Computed values

With PET-MAD-S 1.6 (machine-learned potential), we obtain for MgHgZn3S5 in R3m a cell volume per atom of 21.4 A^3/atom.